First-principles data

Compound  Case  Method  Remark  Result
the reaction CH3CH2I* → C2H5* + I* on Ru(0001) precovered with 1.3 dmbd per nm²  1.59 nm² cell, dmbd: 2,3-dimethylbutadiene  r²SCAN+rVV10//rev-vdW-DF2  the same calculation in rev-vdW-DF2 missed its lab check on clean surfaces' barriers; any barrier to entering the layer is left out; further bonds break past the saddle  transition-state energy relative to the gas-phase reactant -1.27 eV
reaction Mo(acac)3* → Mo(acac)2* + acac* on Mo(110) predosed with 8.0 CO per nm²  1.75 nm² cell, acac: acetylacetonate  rev-vdW-DF2  this method missed its lab check on clean surfaces' barriers; a lower path may have been missed; any barrier to entering the layer is left out  transition-state energy relative to the gas-phase reactant -2.72 eV
reaction Ni(CH2CHCH2)(Cp)* → Ni(Cp)* + CH2CHCH2* on Al/Ni-terminated NiAl(110) precovered with 12.8 Al per nm²  surface cell area 0.94 nm²  rev-vdW-DF2  this method missed its lab check on clean surfaces' barriers; the barrier may be far too high, as the path may not begin at the reactant's lowest pose; the surface itself rearranges  transition-state energy relative to the gas-phase reactant -0.38 eV
the reaction Nb(CH3)3Cl2* → Nb(CH3)2Cl2* + CH3* on Si-terminated NbSi2(10-12) precovered with 13.7 Si per nm²  1.53 nm² cell  r²SCAN+rVV10//rev-vdW-DF2  the same calculation in rev-vdW-DF2 missed its lab check on clean surfaces' barriers; the layer has a lower arrangement that the search missed; the barrier may be too high, as the path starts above the reactants' lowest state  transition-state energy relative to the gas-phase reactant -0.09 eV; transition-state destabilization relative to the clean surface, both energies referenced to the gas (positive = less stable) 1.42 eV
the reaction SiH3N(CH3)2* → SiH2N(CH3)2* + H* on Ru/Si-terminated CsCl-type RuSi(110) precovered with 6.2 CO per nm²  0.97 nm² cell  rev-vdW-DF2  this method missed its lab check on clean surfaces' barriers; the surface itself rearranges  transition-state energy relative to the gas-phase reactant -0.85 eV; transition-state destabilization relative to the clean surface, both energies referenced to the gas (positive = less stable) 1.12 eV
SiH₂Cl₂* → SiH₂Cl* + Cl* on the Si-terminated NiSi₂(111) surface with 1.7 PF₃/nm² preadsorbed  surface cell area 1.15 nm²  rev-vdW-DF2  this method missed its lab check on clean surfaces' barriers; any barrier to entering the layer is left out; only an estimate, as no saddle converged  transition-state energy relative to the gas-phase reactant 0.10 eV
reaction Ir(MeCp)(chd)* → Ir(cyclo[C(CH2)CHCHCHCH])(chd)* + H* on Ir(211) precovered with 7.7 CO per nm²  1.82 nm² cell, chd: 1,3-cyclohexadiene  r²SCAN+rVV10//rev-vdW-DF2  the same calculation in rev-vdW-DF2 missed its lab check on clean surfaces' barriers; any barrier to entering the layer is left out  transition-state energy relative to the gas-phase reactant -1.92 eV
splitting of surface-bound MoBr₄ into adsorbed MoBr₃ and one bromine adatom on the silicon-terminated (110) face of Mo₃Si precovered with 5.9 iodine atoms per square nanometer  surface cell area 1.35 nm²  r²SCAN+rVV10//rev-vdW-DF2  the same calculation in rev-vdW-DF2 missed its lab check on clean surfaces' barriers; any barrier to entering the layer is left out  transition-state energy relative to the gas-phase reactant 0.14 eV
CH₂CHNCCH₂* → CH₂CNCCH₂* + H* on Co/Si-terminated CoSi₂(110)  -  optB88-vdW//rev-vdW-DF2  the same calculation in rev-vdW-DF2 missed its lab check  transition-state energy relative to the gas-phase reactant -2.03 eV
the reaction AlH3(N(CH3)3)* → AlH2(N(CH3)3)* + H* on Rh(111) precovered with 2.5 Me-amd per nm²  1.57 nm² cell, Me-amd: N,N'-dimethylacetamidinate  r²SCAN+rVV10//rev-vdW-DF2  the same calculation in rev-vdW-DF2 missed its lab check on clean surfaces' barriers; the slab's lower magnetic state isn't used  transition-state energy relative to the gas-phase reactant -3.70 eV
W(CH₃)₆* → W(CH₂)(CH₃)₅* + H* on tetragonal WSi₂(112), Si-terminated, 4.8 CH₃ nm⁻² precoverage  surface cell area 1.24 nm²  RPBE//rev-vdW-DF2  a lower path, on which other bonds change too, may exist  transition-state energy relative to the gas-phase reactant 3.11 eV
reaction H2* → 2 H* on Al-terminated γ-TiAl(110) precovered with 11.0 Cl per nm²  surface cell area 1.37 nm²  optB88-vdW//rev-vdW-DF2  the same calculation in rev-vdW-DF2 missed its lab check on clean surfaces' barriers; the layer has a lower arrangement that the search missed; the barrier may be too high, as the path starts above the reactants' lowest state; the surface itself rearranges; counts from the reactant's rearranged layer; the top may be too high, as its layer is in a higher form than the reactant's; may include a further rebuilding of the surface; the layer is metastable; the saddle is mainly another motion than the bond's breaking  transition-state energy relative to the gas-phase reactant 1.69 eV
the reaction Ni(CH2CHCH2)(Cp)* → Ni(cyclo[CCHCHCHCH])(CH2CHCH2)* + H* on Ni/Si-terminated NiSi(111) precovered with 2.6 H per nm²  1.16 nm² cell  rev-vdW-DF2  this method missed its lab check on clean surfaces' barriers; the layer rearranges into a higher form than its reference, and a lower one may exist; any barrier to entering the layer is left out  transition-state energy relative to the gas-phase reactant -0.27 eV
surface reaction Cu(acac)2* -> Cu(CH₃C(O)CHC(CH₂)O)(acac)* + H* on CH₃-precovered, Al-terminated θ-CuAl₂(001) (5.5 CH₃/nm²)  1.83 nm² cell, acac: acetylacetonate  RPBE//rev-vdW-DF2  the surface itself rearranges; the layer rearranges into a higher form than its reference, and a lower one may exist; any barrier to entering the layer is left out  transition-state energy relative to the gas-phase reactant 1.36 eV
the reaction SiHCl3* → SiHCl2* + Cl* on Si-terminated tetragonal MoSi2(112) precovered with 16.9 Si per nm²  1.24 nm² cell  r²SCAN+rVV10//rev-vdW-DF2  the same calculation in rev-vdW-DF2 missed its lab check on clean surfaces' barriers; the layer has a lower arrangement that the search missed; the surface itself rearranges; counts from the reactant's rearranged layer; the top may be too high, as its layer is in a higher form than the reactant's  transition-state energy relative to the gas-phase reactant 0.22 eV; transition-state destabilization relative to the clean surface, both energies referenced to the gas (positive = less stable) -0.06 eV
splitting of surface-bound AlCl₃ into adsorbed AlCl₂ and one chlorine adatom on the aluminum-terminated (110) face of Al₃Ta precovered with 7.2 bromine atoms per square nanometer  surface cell area 1.4 nm²  optB88-vdW//rev-vdW-DF2  the same calculation in rev-vdW-DF2 missed its lab check on clean surfaces' barriers; the layer has a lower arrangement that the search missed; the surface itself rearranges; may include a further rebuilding of the surface; any barrier to entering the layer is left out  transition-state energy relative to the gas-phase reactant -0.28 eV
Ti(CH₃)Cl₃(a) → TiCl₃(a) + CH₃(a) on Al-terminated Al₃Ti(110) with 7.1 adsorbed CH₃ per nm²  surface cell area 1.4 nm²  RPBE//rev-vdW-DF2  the layer has a lower arrangement that the search missed; the saddle has no imaginary mode on a rigid slab; the program warned about an electronic state; the search may have missed a lower arrangement of the layer; the layer is metastable; a lower path may have been missed  transition-state energy relative to the gas-phase reactant 2.28 eV
surface step Ti(CH₃)Cl₃* → TiCl₃* + CH₃* on Si-terminated C54-TiSi₂(111) with a preadsorbed I coverage of 5.9 nm⁻²  surface cell area 1.36 nm²  RPBE//rev-vdW-DF2  the layer has a lower arrangement that the search missed; any barrier to entering the layer is left out; only an estimate, as no saddle converged  transition-state energy relative to the gas-phase reactant 1.25 eV
reaction NiCp(NO)* → Ni(NO)* + (Cp)* on Ni-terminated δ-Ni2Si(100) (axes b < a < c) precovered with 13.4 Si per nm²  surface cell area 1.05 nm²  r²SCAN+rVV10//rev-vdW-DF2  the same calculation in rev-vdW-DF2 missed its lab check on clean surfaces' barriers; the barrier may be too high, as the path starts above the reactants' lowest state; the surface itself rearranges; DFT didn't follow the whole path  transition-state energy relative to the gas-phase reactant -1.55 eV
splitting of surface-bound SiH₃CH₃ into adsorbed SiH₂CH₃ and one hydrogen adatom on the silicon-terminated (101̄2) face of TaSi₂ precovered with 7.9 bromine atoms per square nanometer  surface cell area 1.53 nm²  RPBE//rev-vdW-DF2  the layer has a lower arrangement that the search missed; the surface itself rearranges; the layer rearranges into a higher form than its reference, and a lower one may exist; may include a further rebuilding of the surface; only an estimate, as no saddle converged  transition-state energy relative to the gas-phase reactant 2.10 eV; transition-state destabilization relative to the clean surface, both energies referenced to the gas (positive = less stable) 2.09 eV
splitting of surface-bound AlI₃ into surface-bound AlI₂ and I on the Al/Ir-terminated (110) face of IrAl already carrying 15.6 adsorbed iridium atoms per square nanometer  surface cell area 1.02 nm²  optB88-vdW//rev-vdW-DF2  the same calculation in rev-vdW-DF2 missed its lab check on clean surfaces' barriers  transition-state energy relative to the gas-phase reactant -3.29 eV
reaction Ru(EtCp)2* → Ru(cyclo[C(CHCH3)CHCHCHCH])(EtCp)* + H* on Al-terminated RuAl(100) precovered with 22.3 Ru per nm²  surface cell area 1.61 nm²  r²SCAN+rVV10//rev-vdW-DF2  the same calculation in rev-vdW-DF2 missed its lab check on clean surfaces' barriers; may include the slab's own magnetism; the search may have missed a lower arrangement of the layer  transition-state energy relative to the gas-phase reactant -5.19 eV